CCSD(T)//ωB97X-D3(BJ) gives the electron-impact fragmentation of SeO2Cl2 gas into the cation SeOCl2⁺ and the atomic anion O⁻ (remark: not checked against measurements) an E_th (thermochemical, 0 K) of 11.82 eV.

HISS gives C on Si's site with added H near the interface of SiO2 on the polar faces of 4H-SiC (0.8 Å into the 4H-SiC from interface 1, the Si face, (0001), of 4H-SiC against SiO2) (remark: one site in one model; the passivant doesn't stay bonded at the defect; includes a wider rearrangement of the stack; its depth differs with its charge; the same calculation in HSE06 missed its lab check) a +3/+1 CTL referenced to the 4H-SiC VBM of 0.24 eV.

scalar-relativistic MP2 predicts that the Al–Nb pair (neutral atoms, isolated) (lowest electronic state found, head-on collision, vs. center-of-mass energy) (remark: not checked against measurements) has a turning-point distance for a collision energy of 30 eV of 1.287 Å, a turning-point distance for a collision energy of 100 eV of 1.010 Å and a turning-point distance for a collision energy of 3000 eV of 0.3367 Å.

CCSD(T)//ωB97X-D3(BJ) gives the gas-phase dissociation ReMe → Re + CH3 (remark: not checked against measurements) a D_0 of 1.92 eV.

transition-state theory on rev-vdW-DF2//r2SCAN+rVV10 predicts that tetrakis(dimethylamido)hafnium adsorbed on a full inhibitor layer of aniline (bound by aniline + OH* → C6H6N* + H2O; 4.5 per nm²) on amorphous Al2O3 with 7.2 OH/nm² (at a gas pressure of 10 Pa, in a 1.11 nm² simulation cell) (remark: not checked against measurements; one patch of a glass that a learned potential made; the slab has a lower form; with estimated vibrations) has a base-10 logarithm of the equilibrium fractional coverage of the intact adsorbate at 250 °C, without reactions of -10.2.

scalar-relativistic r2SCAN predicts that the Ca–Sn pair (neutral atoms, isolated) (lowest electronic state found, head-on collision, vs. center-of-mass energy) (remark: not checked against measurements) has a turning-point distance for a collision energy of 1 eV of 2.208 Å, a turning-point distance for a collision energy of 3 eV of 2.034 Å, a turning-point distance for a collision energy of 10 eV of 1.730 Å, a turning-point distance for a collision energy of 30 eV of 1.442 Å, a turning-point distance for a collision energy of 100 eV of 1.126 Å and a turning-point distance for a collision energy of 300 eV of 0.845 Å.

optB88-vdW//rev-vdW-DF2 gives the reaction Ru(acac)2(CO)2(g) + 2 O3(g) → Ru(s) + 12 CO(g) + 7 H2(g) (acac: acetylacetonate) (remark: this method missed its lab check, putting depositions too far uphill) a reaction energy without zero-point or thermal corrections of 0.76 eV, a reaction Gibbs energy at 200 °C with all gaseous species at partial pressures of 1 bar of -12.33 eV, a reaction Gibbs energy at 300 °C with all gaseous species at partial pressures of 1 bar of -14.63 eV and a reaction Gibbs energy at 400 °C with all gaseous species at partial pressures of 1 bar of -16.92 eV.

hybrid DFT (HSE06) gives Si dangling bond back-bonded to two Si and one O near the Al2O3/Si(001) interface (0.6 Å into the Si from interface 2, the lower (001) face of Si against Al2O3, total charge 0, reaction: Si• + H2 → Si-H + H) (remark: one path at one site in one model; the released atom ends up bonded, not free; this method missed its lab check) a relative energy of the initial state (zero: separated neutral dangling bond and H2 gas molecule) of 0.13 eV, a transition-state energy relative to the isolated neutral dangling bond and gas-phase H2 of 1.06 eV and a reaction energy at infinite separation of reactants and products of 1.04 eV.

DFT (r2SCAN) predicts that N on O's site in amorphous In-Zn oxide (In:Zn = 1:5) (mean over sites) (remark: a learned potential made the glass; not checked against measurements, and a related check on crystals missed; the sites that gave a value needn't be typical) has an O vacancy filling energy relative to ½N2 (q = 0 empty, q = -1 filled, E_F at the CBM, negative if exothermic) of 0.63 eV and an O vacancy filling energy relative to ½N2 (q = +2 empty, q = -1 filled, E_F at the CBM, negative if exothermic) of 1.37 eV.

DFT (PBEsol) predicts that a random distribution of tantalum vacancies in TaC (Fm-3m, no. 225) (6% of Ta sites, equivalent to 2.9 per 100 total lattice sites) has a smallest nearest-neighbour separation between tantalum atoms of 2.99 Å, a shortest Ta–C distance of 2.09 Å and a smallest nearest-neighbour separation between carbon atoms of 3.03 Å.

harmonic transition-state theory on RPBE//rev-vdW-DF2 predicts that the surface reaction NiCl2* + SiCl3* ⟶ NiCl* + SiCl4* on the Si-terminated NiSi2(111) slab (remark: only an estimate, as no saddle converged; further bonds break past the saddle) has a log10(k_rev/s⁻¹) at 300 °C, per site at unit coverages of 3.0.

optB88-vdW//rev-vdW-DF2 gives the reaction Ni(cyclo[CCHCHCHCH])(CH2CHCH2)* → Ni(CH2CHCH2)* + cyclo[CCHCHCHCH]* on Ni(111) (remark: the same calculation in rev-vdW-DF2 missed its lab check; no saddle, and the path may rise further; the top lies below the separated reactants or products) a top of the proposed energy profile, referenced to the adsorbed reactant of 0.79 eV.